Computed values

RPBE//rev-vdW-DF2 run on the reaction H2* → 2 H* on Mo(321) (remark: not checked against measurements) finished: ΔE of reaction with adsorbates at infinite separation = -1.10 eV
rev-vdW-DF2 run on reaction Mo(N(CH3)2)2N* → Mo(N(CH3)2)N* + N(CH3)2* on Mo/N-terminated β-Mo2N(001) (remark: this method puts whole depositions too far uphill) finished: ΔE of reaction with adsorbates at infinite separation = 0.68 eV
RPBE//r2SCAN+rVV10 run on otherwise unpassivated Si(001)-(2×1), reaction Ge2H5* → GeH2* + GeH3* (decomposition of an adsorbed fragment; the group's GeH3 moves to a surface Si atom that is two bonds from its site, and its Ge atom bonds to a surface Si atom that is three or more bonds from its site) at the two atoms of one dimer (Si-Ge2H5 and Si-H), 2.36 nm² surface cell (remark: not checked against measurements; the surface rearranged as it relaxed) finished: reaction energy to the product, at the best site found = -0.77 eV
r2SCAN+rVV10 run on a-Si₃N₄ with 4.3 NH₂/nm² and 4.3 NH/nm², reaction N-H* + HfCl4 → N-HfCl3* + HCl, 1.16 nm² supercell (remark: not checked against measurements; its edge-sharing tetrahedra may be unusually reactive; one patch of a glass that a learned potential made; the slab has a lower form) finished: reaction energy with the products still adsorbed, referenced to the separated reactants = -1.29 eV, ΔE_rxn (separated reactants → separated products) = -0.81 eV, gaseous product desorption energy = 0.48 eV
RPBE//rev-vdW-DF2 run on *CH₃NC(CH₃)O → *CH₃C(O)NCH₂ + *H over Rh(111) (remark: not checked against measurements) finished: ΔE of reaction with adsorbates at infinite separation = 0.13 eV
optB88-vdW//r2SCAN+rVV10 run on clean Ru(0001), reaction Ru(tmm)(CO)3 → Ru(tmm)(CO)2* + CO* (Ru(tmm)(CO)3 = tricarbonyl(trimethylenemethane)ruthenium) at a full inhibitor layer of trichloro(propyl)silane (bound by Si(nPr)Cl3 → SiC3H7Cl* + 2 Cl*; 1.3 per nm²), 1.57 nm² supercell (remark: not checked against measurements; the inhibitors move aside, over an unknown barrier) finished: reaction energy with the products still adsorbed, referenced to the separated reactants = -3.01 eV
RPBE//r2SCAN+rVV10 run on hydroxylated α-Al₂O₃(0001) with 15.3 bridging OH/nm², reaction O-AlMe2* + O3 → O-AlMe(CH2-OOOH)* (oxidant's insertion; following O-H* + AlMe3 → O-AlMe2* + CH4; the grafted Al is bonded to one O and one OH of the surface), 1.37 nm² surface cell (remark: not checked against measurements; other bonds change too) finished: overall reaction energy, from the separated reactants to the product = -1.56 eV
RPBE//rev-vdW-DF2 run on *WBr₂ → *WBr + *Br over W(110) (remark: this method puts whole depositions too far uphill) finished: ΔE of reaction with adsorbates at infinite separation = -0.17 eV
rev-vdW-DF2 run on AlH(N(CH₃)₂)* → AlH* + N(CH₃)₂* on Al/Ni-terminated NiAl(110) (remark: this method puts whole depositions too far uphill) finished: ΔE of reaction with adsorbates at infinite separation = 0.78 eV
RPBE//rev-vdW-DF2 run on loss of one H atom from adsorbed NH₃ to the surface, forming NH₂* and H*, on Al-terminated Al₃Ti(110) (remark: not checked against measurements) finished: ΔE of reaction with adsorbates at infinite separation = -0.16 eV
RPBE//rev-vdW-DF2 run on the reaction SiF* + H* → HF* + Si* on Mo/Si-terminated tetragonal MoSi2(110) (remark: not checked against measurements) finished: ΔE of reaction with adsorbates at infinite separation = 1.04 eV
rev-vdW-DF2 run on reaction CHCHCHC* + O* → CCHCHC* + OH* on the Ir(111) surface (remark: not checked against measurements) finished: ΔE of reaction with adsorbates at infinite separation = -0.02 eV
rev-vdW-DF2 run on *Ti(NH₃)Br₂ → *Ti(NH₃)Br + *Br on the N/Ti-terminated TiN(100) facet (remark: this method puts whole depositions too far uphill) finished: ΔE of reaction with adsorbates at infinite separation = 1.03 eV
r2SCAN+rVV10//rev-vdW-DF2 run on dissociation of SiClN(C(CH₃)(NCH(CH₃)₂))(CH(CH₃)₂)* into SiN(C(CH₃)(NCH(CH₃)₂))(CH(CH₃)₂)* and Cl* on Ni/Si-terminated NiSi(111) (remark: not checked against measurements; the surface itself rearranges) finished: ΔE of reaction with adsorbates at infinite separation = -1.03 eV
r2SCAN+rVV10 run on fluorinated m-HfO₂(1̄11) with 18.3 F/nm², ligand transfer F* + HCOOH → HCOO* + HF, which hands HCOO to a top Hf atom (originally bonded to 5 F and 3 O), 1.31 nm² surface cell (remark: not checked against measurements; the product has a lower form; the starting site has a lower form; the surface is metastable, as it has a lower form) finished: ΔE_rxn (separated reactants → separated products) = 0.52 eV, energy change on desorption of the gaseous product = 0.50 eV
HSE06-D3(BJ)//r2SCAN+rVV10 run on a-SiO₂ with a surface OH coverage of 4.1 per nm², reaction [C2H3O2]* + Mo(cht)(CO)3 → [C2H3O2]Mo(cht)(CO)2* + CO (Mo(cht)(CO)3 = tricarbonyl(cycloheptatriene)molybdenum) at a full inhibitor layer of acetic acid (bound by AcOH + OH* → C2H3O2* + H2O; 3.4 per nm²), less one molecule per cell,, 1.45 nm² supercell (remark: not checked against measurements; one patch of a glass that a learned potential made; the slab has a lower form) finished: reaction energy with the products still adsorbed, referenced to the separated reactants = 0.53 eV, ΔE_rxn (separated reactants → separated products) = 0.78 eV